Computed values

When NpAu2Ge2 (space group I4/mmm) is calculated with DFT (r2SCAN) (remark: not the ground state; doubtful: the cell isn't fully relaxed), the net moment is 0.81 μB per atom.